DFT results

monoclinic K$_2$TeCl$_6$
functional: r2SCAN+rVV10
bulk modulus: 15 GPa